First-principles data

Q: What does r2SCAN+rVV10 give for LuSbO3 in R3m?
A: The calculated density is 6.95 g/cc, the decomposition energy ΔE_d (compound minus competing phases) is 122 meV/atom and the E_coh is 5.80 eV per atom.

Q: What does r2SCAN meta-GGA give for TiNbCCl2 in P3m1?
A: The calculated density is 4.45 g/cc, the decomposition energy ΔE_d (compound minus competing phases) is 12 meV/atom, the E_coh is 5.68 eV per atom and the electronic density of states at the Fermi level N(E_F) is 0.24 per eV per atom.

Task: estimate the r2SCAN+rVV10 result for K2AuAs in Cmme.
Answer: calculated density 4.78 g/cc and E_coh 2.68 eV per atom

Task: estimate the DFT (PBE) result for CaPt2Ga2 in I4/mmm.
Answer: calculated density 9.67 g/cc, decomposition energy ΔE_d (compound minus competing phases) -26 meV/atom, E_coh 4.47 eV per atom and electronic density of states at the Fermi level N(E_F) 0.44 per eV per atom

Q: What does optB86b-vdW give for HgO2 in C2/m?
A: The calculated density is 8.24 g/cc and the decomposition energy ΔE_d (compound minus competing phases) is 264 meV/atom.

Task: estimate the vdW-DF-cx result for AcTe3S in P4/nmm.
Answer: calculated density 7.04 g/cc and electronic density of states at the Fermi level N(E_F) 0.32 per eV per atom

Task: estimate the DFT-LDA result for InTe in P63/mmc.
Answer: calculated density 5.95 g/cc
When InTe (I4/mcm) is measured, the density is 6.29 g/cm³ (298 K).

Q: What does r2SCAN meta-GGA give for CaReH8 in Imm2?
A: The calculated density is 4.73 g/cc, the decomposition energy ΔE_d (compound minus competing phases) is 105 meV/atom, the E_coh is 3.01 eV per atom and the electronic density of states at the Fermi level N(E_F) is 0.07 per eV per atom.

Q: What does r2SCAN meta-GGA give for Al2BP3O12 in P1?
A: The calculated density is 2.45 g/cc and the E_coh is 5.92 eV per atom.

Q: What does r2SCAN meta-GGA give for LiLaW2O8 in P1?
A: The calculated density is 6.51 g/cc, the decomposition energy ΔE_d (compound minus competing phases) is 20 meV/atom and the E_coh is 6.41 eV per atom.

Q: What does r2SCAN meta-GGA give for LiGa2SbO6 in R3?
A: The calculated density is 6.00 g/cc, the decomposition energy ΔE_d (compound minus competing phases) is 42 meV/atom and the E_coh is 4.62 eV per atom.

Task: estimate the r2SCAN+rVV10 result for PbGeS2 in Pmc21.
Answer: calculated density 6.17 g/cc, decomposition energy ΔE_d (compound minus competing phases) 37 meV/atom and E_coh 3.81 eV per atom

Task: estimate the r2SCAN meta-GGA result for BaHoNi2O6 in R3.
Answer: calculated density 7.58 g/cc, decomposition energy ΔE_d (compound minus competing phases) 211 meV/atom and electronic density of states at the Fermi level N(E_F) 0.23 per eV per atom

Task: estimate the r2SCAN meta-GGA result for Li3IrAl2 in P-3m1.
Answer: calculated density 5.12 g/cc, decomposition energy ΔE_d (compound minus competing phases) 40 meV/atom, E_coh 3.65 eV per atom and electronic density of states at the Fermi level N(E_F) 0.43 per eV per atom

Q: What does r2SCAN+rVV10 give for NaSr2Ge2N2 in P21/m?
A: The calculated density is 4.07 g/cc, the E_coh is 3.84 eV per atom and the electronic density of states at the Fermi level N(E_F) is 0.186 per eV per atom.

Q: What does r2SCAN meta-GGA give for SrGaSbO in P63mc?
A: The calculated density is 5.16 g/cc, the decomposition energy ΔE_d (compound minus competing phases) is -45 meV/atom and the E_coh is 4.16 eV per atom.

Task: estimate the r2SCAN+rVV10 result for SmSBr in P21/c.
Answer: calculated density 5.38 g/cc and decomposition energy ΔE_d (compound minus competing phases) -7 meV/atom
Measurements on it find a density of 5.35 g/cm³ (monoclinic, X-ray density).

Q: What does r2SCAN meta-GGA give for TaSeS in R3m?
A: The calculated density is 7.38 g/cc, the decomposition energy ΔE_d (compound minus competing phases) is 1 meV/atom, the E_coh is 5.55 eV per atom and the electronic density of states at the Fermi level N(E_F) is 0.52 per eV per atom.

Task: estimate the r2SCAN meta-GGA result for ordered K0.5Na0.5B5C in P4/nmm.
Answer: calculated density 2.36 g/cc, decomposition energy ΔE_d (compound minus competing phases) 2 meV/atom and E_coh 5.84 eV per atom

Q: What does r2SCAN+rVV10 give for ordered Sr0.5Ca0.5Cu in P-6m2?
A: The calculated density is 3.73 g/cc, the decomposition energy ΔE_d (compound minus competing phases) is 12 meV/atom, the E_coh is 3.16 eV per atom and the electronic density of states at the Fermi level N(E_F) is 0.54 per eV per atom.

Q: What does r2SCAN meta-GGA give for Ru4AlSi3 in R3?
A: The calculated density is 8.14 g/cc, the decomposition energy ΔE_d (compound minus competing phases) is 74 meV/atom, the E_coh is 6.00 eV per atom and the electronic density of states at the Fermi level N(E_F) is 0.32 per eV per atom.

Task: estimate the DFT (PBE) result for Sc3ReC4 in Immm.
Answer: calculated density 6.55 g/cc, decomposition energy ΔE_d (compound minus competing phases) 68 meV/atom, E_coh 6.88 eV per atom and electronic density of states at the Fermi level N(E_F) 0.18 per eV per atom

Q: What does r2SCAN+rVV10 give for NbS2Cl2 in C2/m?
A: The calculated density is 3.50 g/cc, the decomposition energy ΔE_d (compound minus competing phases) is -58 meV/atom and the E_coh is 4.39 eV per atom.
In experiments on it, the density is 3.45 g/cm³ (monoclinic, X-ray density).

Q: What does r2SCAN meta-GGA give for BiPO4 in I41/a?
A: The calculated density is 7.16 g/cc and the E_coh is 4.88 eV per atom.
When BiPO4 (P21/m) is measured, the density is 6.323 g/cm³.

Task: estimate the r2SCAN meta-GGA result for Pd2Sb2S5 in P-3m1.
Answer: calculated density 5.50 g/cc, decomposition energy ΔE_d (compound minus competing phases) 176 meV/atom, E_coh 3.32 eV per atom and electronic density of states at the Fermi level N(E_F) 0.44 per eV per atom

Task: estimate the r2SCAN meta-GGA result for Nb2Ni3Ge in P63/mmc.
Answer: calculated density 9.04 g/cc, decomposition energy ΔE_d (compound minus competing phases) 26 meV/atom, E_coh 5.50 eV per atom and electronic density of states at the Fermi level N(E_F) 0.52 per eV per atom

Q: What does r2SCAN+rVV10 give for ordered Hg2AsBr0.5Cl0.5 in Pmma?
A: The calculated density is 7.61 g/cc, the decomposition energy ΔE_d (compound minus competing phases) is 29 meV/atom and the E_coh is 1.79 eV per atom.

Task: estimate the r2SCAN meta-GGA result for Sc2Ir5P2 in P4/mmm.
Answer: calculated density 13.66 g/cc, E_coh 6.58 eV per atom and electronic density of states at the Fermi level N(E_F) 0.327 per eV per atom

Q: What does r2SCAN meta-GGA give for KInS2 in I-42d?
A: The calculated density is 3.13 g/cc, the decomposition energy ΔE_d (compound minus competing phases) is 35 meV/atom and the E_coh is 3.42 eV per atom.

Q: What does r2SCAN+rVV10 give for Cs2SnI2Cl2 in Fmm2?
A: The calculated density is 4.05 g/cc, the decomposition energy ΔE_d (compound minus competing phases) is -8 meV/atom and the E_coh is 3.11 eV per atom.

Q: What does r2SCAN+U give for LiNi2CrO4 in Cmmm?
A: The calculated density is 5.56 g/cc and the decomposition energy ΔE_d (compound minus competing phases) is 3 meV/atom.

Q: What does r2SCAN meta-GGA give for LiInSi2O6 in C2/c?
A: The calculated density is 4.04 g/cc, the decomposition energy ΔE_d (compound minus competing phases) is 0 meV/atom and the E_coh is 5.69 eV per atom.